DFT results

cubic CoAl (cobalt monoaluminide) (space group #198), shear strain of +3.6% between the [110] and [001] directions by DFT-PBEsol -> electronic DOS in a window of about ±0.2 eV centered on the Fermi energy 0.781 states/eV per atom, strain-induced change in total energy 4.123 meV atom⁻¹, shear component of the stress tensor 3.069 GPa
TaNbN2 (space group P4/mmm) by DFT-PBE -> electronic DOS in a window of about ±0.2 eV centered on the Fermi energy 0.395 states/eV per atom, average vF 8.725 10⁵ m/s
tetragonal Co3FeNi3Pd (space group #99) by DFT (LDA) -> electronic DOS in a window of about ±0.2 eV centered on the Fermi energy 1.216 states/eV per atom, spin polarisation of the electronic states near the Fermi level -68.69 %, largest atomic spin magnetic moment 2.628 μB
hexagonal N2NbV (space group #194), in the unit cell of VMoN2 by vdW-DF2 -> electronic DOS in a window of about ±0.2 eV centered on the Fermi energy 0.290 states/eV per atom
PdNiSi2 (space group Pmn21), on the lattice of PdNiGe2 by DFT-PBE -> electronic DOS in a window of about ±0.2 eV centered on the Fermi energy 0.279 states/eV per atom
monoclinic CN2Ta2W (space group #6), under uniaxial strain of +3.6% in the [001] direction, other dimensions fixed by optB88-vdW -> electronic DOS in a window of about ±0.2 eV centered on the Fermi energy 0.155 states/eV per atom
rhombohedral C2Hf2N3Ti3 (space group #160), (0001) plane strained biaxially by +1.2% by DFT-r2SCAN -> electronic DOS in a window of about ±0.2 eV centered on the Fermi energy 0.267 states/eV per atom, strain-induced change in total energy 5.695 meV atom⁻¹, avg. in-plane stress (+ = tension) 7.055 GPa
tetragonal CoFe3Ni2 (space group #123) by DFT-PBE -> electronic DOS in a window of about ±0.2 eV centered on the Fermi energy 0.858 states/eV per atom, spin polarisation of the electronic states near the Fermi level -56.68 %, largest atomic spin magnetic moment 2.668 μB
rhombohedral GeHgOSn (space group #160) by r2SCAN+D3(BJ) -> electronic DOS in a window of about ±0.2 eV centered on the Fermi energy 0.145 states/eV per atom
orthorhombic Ge2PdPt (space group #26), uniaxial strain ∥ [001]: +2% by DFT-PBE -> electronic DOS in a window of about ±0.2 eV centered on the Fermi energy 0.269 states/eV per atom
hexagonal CdSiZn (space group #187), under 8 GPa pressure by DFT (LDA) -> electronic DOS in a window of about ±0.2 eV centered on the Fermi energy 0.339 states/eV per atom
Fe7Co (space group Im-3m) by DFT-PBE -> electronic DOS in a window of about ±0.2 eV centered on the Fermi energy 0.739 states/eV per atom, spin polarisation of the electronic states near the Fermi level 25.82 %, largest atomic spin magnetic moment 2.442 μB
cubic Pd3Ta (space group #221) by DFT-r2SCAN -> electronic DOS in a window of about ±0.2 eV centered on the Fermi energy 1.579 states/eV per atom, average vF 2.141 10⁵ m/s
hexagonal MoReTe4 (space group #187), under 3 GPa pressure by rev-vdW-DF2 -> electronic DOS in a window of about ±0.2 eV centered on the Fermi energy 0.625 states/eV per atom, spin polarisation of the electronic states near the Fermi level 9.36 %
Zr5TaC4 (space group P3m1), at 4.5 GPa by DFT-PBEsol -> electronic DOS in a window of about ±0.2 eV centered on the Fermi energy 0.518 states/eV per atom
rhombohedral Co2Fe2Ni (space group #160) by BLYP -> electronic DOS in a window of about ±0.2 eV centered on the Fermi energy 1.008 states/eV per atom, spin polarisation of the electronic states near the Fermi level -57.15 %, largest atomic spin magnetic moment 2.486 μB
Co5PtNi4 (space group P3m1) by DFT-PBE -> electronic DOS in a window of about ±0.2 eV centered on the Fermi energy 1.021 states/eV per atom, spin polarisation of the electronic states near the Fermi level -67.96 %, largest atomic spin magnetic moment 1.819 μB
D022 NbPd3 (space group #139) by WC -> electronic DOS in a window of about ±0.2 eV centered on the Fermi energy 0.466 states/eV per atom, average vF 4.597 10⁵ m/s
trigonal NbS3TeW (space group #156), (0001) plane strained biaxially by +1.5% by DFT (LDA) -> electronic DOS in a window of about ±0.2 eV centered on the Fermi energy 0.868 states/eV per atom
hexagonal AgLaZn (space group #187), under uniaxial strain of +2% in the [11-20] direction, other dimensions fixed by revPBE+D3(BJ) -> electronic DOS in a window of about ±0.2 eV centered on the Fermi energy 0.599 states/eV per atom, strain-induced change in total energy 3.541 meV atom⁻¹, uniaxial stress (+ tensile, − compressive) 2.398 GPa
TaNbC2 (space group P-6m2) by DFT-r2SCAN -> electronic DOS in a window of about ±0.2 eV centered on the Fermi energy 0.426 states/eV per atom, average vF 6.221 10⁵ m/s
PdCoOSe (space group R3m) by vdW-DF-C09 -> electronic DOS in a window of about ±0.2 eV centered on the Fermi energy 0.828 states/eV per atom, average vF 1.783 10⁵ m/s
rhombohedral Al3FeSc2 (space group #166), in the unit cell of Lu2FeAl3 by optB88-vdW -> electronic DOS in a window of about ±0.2 eV centered on the Fermi energy 0.969 states/eV per atom, spin polarisation of the electronic states near the Fermi level -22.22 %, largest atomic spin magnetic moment 2.110 μB
trigonal GeHg2O5Sn (space group #156) by revPBE+D3(BJ) -> electronic DOS in a window of about ±0.2 eV centered on the Fermi energy 0.167 states/eV per atom
orthorhombic AuSbSn8 (space group #21) by DFT-PBEsol (remark: doubtful) -> electronic DOS in a window of about ±0.2 eV centered on the Fermi energy 0.533 states/eV per atom
cubic Ag (elemental silver) (space group #225) by DFT-r2SCAN -> electronic DOS in a window of about ±0.2 eV centered on the Fermi energy 0.243 states/eV per atom, average vF 15.13 10⁵ m/s
orthorhombic Cu3Si2Zn3 (space group #47), under 8 GPa pressure by DFT-PBEsol (remark: doubtful: the k-mesh, or the interpolation on it, may be too coarse) -> electronic DOS in a window of about ±0.2 eV centered on the Fermi energy 0.287 states/eV per atom
rutile ruthenium oxide by DFT-PBEsol -> electronic DOS in a window of about ±0.2 eV centered on the Fermi energy 0.570 states/eV per atom
hexagonal Ga2La (space group #191), (0001) plane strained biaxially by -0.75% by DFT-r2SCAN -> electronic DOS in a window of about ±0.2 eV centered on the Fermi energy 0.467 states/eV per atom, average vF 5.216 10⁵ m/s, strain-induced change in total energy 1.675 meV atom⁻¹, avg. in-plane stress (+ = tension) -1.449 GPa
Au2Bi (space group Fd-3m), at 1.5 GPa by rVV10 -> electronic DOS in a window of about ±0.2 eV centered on the Fermi energy 0.235 states/eV per atom
tetragonal AsLiPb (space group #131) by DFT-PBEsol -> electronic DOS in a window of about ±0.2 eV centered on the Fermi energy 0.225 states/eV per atom
YRu2P2 (space group I4/mmm), -2% uniaxial strain along [001] by DFT-PBE -> electronic DOS in a window of about ±0.2 eV centered on the Fermi energy 0.375 states/eV per atom, strain-induced change in total energy 4.230 meV atom⁻¹, uniaxial stress (+ tensile, − compressive) -4.484 GPa